First-principles data

With hybrid DFT (HSE06), we obtain for Lu<sub>2</sub>Hf<sub>2</sub>O<sub>7</sub> pyrochlore a calculated band gap of 4.23 eV.
Calculations on V<sub>6</sub>MoW<sub>3</sub> (Amm2, #38) with DFT-PBEsol yield a bulk modulus of 242 GPa.